With optB88-vdW//rev-vdW-DF2, we obtain for NiI2 adsorbed on Al-terminated NiAl(100) (remark: the same calculation in rev-vdW-DF2 missed its lab check) an adsorption energy (negative if bound) of -5.47 eV and a formation energy (against Ni(s), HI(g) and H2(g)) of -4.73 eV.
With rev-vdW-DF2, we obtain for HCHO on I-precovered Mo(110) (6.2 I/nm²) (1.12 nm² surface supercell) (remark: this method missed its lab check on clean surfaces) an adsorption energy (negative if bound) of -1.42 eV and a change in adsorption energy from the clean surface (positive if weaker) of 0.97 eV.
Calculations on SiH2I2 adsorbed on Si-terminated IrSi(011) (axes b < a < c) precovered with 4.4 PF3 per nm² (1.57 nm² surface supercell) with r2SCAN+rVV10//rev-vdW-DF2 (remark: the same calculation in rev-vdW-DF2 missed its lab check on clean surfaces) yield an adsorption energy (negative if bound) of -0.42 eV.
With optB88-vdW//rev-vdW-DF2, we obtain for HCl on Ni/Si-terminated NiSi(111) with 2.6 preadsorbed H atoms/nm² (1.16 nm² surface supercell) (remark: the same calculation in rev-vdW-DF2 missed its lab check on clean surfaces) an adsorption energy (negative if bound) of -0.26 eV and a change in adsorption energy from the clean surface (positive if weaker) of 0.05 eV.
With RPBE//rev-vdW-DF2, we obtain for AlCl₃ on the Al/Ir-terminated (110) surface of IrAl at an initial PF₃ coverage of 2.9 nm⁻² (1.02 nm² surface supercell) (remark: the same calculation in rev-vdW-DF2 missed its lab check on clean surfaces) an adsorption energy (negative if bound) of -0.54 eV and a change in adsorption energy from the clean surface (positive if weaker) of 0.54 eV.
With RPBE//rev-vdW-DF2, we obtain for Si₃H₈/CoSi₂(111) (Si termination, PF₃ precoverage 1.8 nm⁻²) (1.12 nm² surface supercell) (remark: the same calculation in rev-vdW-DF2 missed its lab check on clean surfaces) an adsorption energy (negative if bound) of 0.30 eV and a change in adsorption energy from the clean surface (positive if weaker) of 0.02 eV.
With HSE06-D3//r2SCAN+rVV10, we obtain for Si₂H₆/aminated m-HfO₂(001) (3.8 μ-NH₂ and 3.8 μ-OH per nm²) (coverage 0.95 × 10¹⁴ cm⁻², molecular state) (remark: not checked against measurements; the surface is metastable, as it has a lower form) an adsorption energy (negative if bound) of -0.64 eV.
Calculations on BCl₃ on chlorine-treated α-Al₂O₃(0001) with 5.1/nm² terminal Cl and 5.1/nm² bridging OH (coverage 0.73 × 10¹⁴ cm⁻², molecular state) with ωB97M-V//r2SCAN+rVV10 (remark: not checked against measurements) yield an adsorption energy (negative if bound) of -0.24 eV.
Calculations on adsorbed SiCl₂F₂ on ZrSi₂(021) (axes c < a < b) with Si termination with r2SCAN+rVV10//rev-vdW-DF2 (remark: the same calculation in rev-vdW-DF2 missed its lab check) yield an adsorption energy (negative if bound) of -0.33 eV and a formation energy (against HF(g), SiH4(g), HCl(g) and H2(g)) of -4.74 eV.
Calculations on MoF₅ on Si-terminated tetragonal MoSi₂(112) with 14.5 preadsorbed F atoms per nm² (1.24 nm² surface supercell) with optB88-vdW//rev-vdW-DF2 (remark: the same calculation in rev-vdW-DF2 missed its lab check on clean surfaces; the surface itself rearranges; the layer rearranges into a lower form than its reference; an adsorbed state may be short-lived; it may split as it lands; the layer has a lower arrangement that the search missed; may include a further rebuilding of the surface) yield an adsorption energy (negative if bound) of -0.94 eV.
With r2SCAN+rVV10//rev-vdW-DF2, we obtain for Hdmap adsorbed on Al/Cu-terminated θ-CuAl2(101) (Hdmap: 1-dimethylamino-2-propanol) (remark: the same calculation in rev-vdW-DF2 missed its lab check) an adsorption energy (negative if bound) of -1.63 eV and a formation energy (against CH4(g), H2O(g), NH3(g) and H2(g)) of 3.45 eV.
Calculations on SiH2(NEt2)2 adsorbed on Si0.5Ge0.5(100), with OH on each dimer's Si and H on its Ge, on alternate sides of the row (coverage 0.41 per nm², intact) with rev-vdW-DF2//r2SCAN+rVV10 (remark: not checked against measurements; one random arrangement of the alloy) yield an adsorption energy (negative if bound) of -0.79 eV.
Calculations on CH₃CH₂I on O-precovered Ru(0001) (9.8 O/nm²) (1.02 nm² surface supercell) with rev-vdW-DF2 (remark: this method missed its lab check on clean surfaces) yield an adsorption energy (negative if bound) of -1.23 eV and a change in adsorption energy from the clean surface (positive if weaker) of 0.20 eV.
With RPBE//rev-vdW-DF2, we obtain for CpH adsorbed on Al/Ru-terminated RuAl(110) (remark: the same calculation in rev-vdW-DF2 missed its lab check) an adsorption energy (negative if bound) of -0.83 eV and a formation energy (against CH4(g) and H2(g)) of 5.67 eV.
With r2SCAN+rVV10, we obtain for MoCl₅ on free-standing monolayer MoS₂ with 1/16 of the top-layer S atoms removed (coverage 0.72 × 10¹⁴ cm⁻², molecular state) (remark: not checked against measurements; the gap nearly closes, so it's sensitive to the cell and method; at best metastable, as a reacted form is lower in r2SCAN+rVV10) an adsorption energy (negative if bound) of -0.59 eV.
With r2SCAN+rVV10//rev-vdW-DF2, we obtain for Al(N(CH3)2)3 adsorbed on Al-terminated D023-ZrAl3(110) (remark: the same calculation in rev-vdW-DF2 missed its lab check) an adsorption energy (negative if bound) of -3.07 eV and a formation energy (against Al(s), CH4(g), NH3(g) and H2(g)) of 2.65 eV.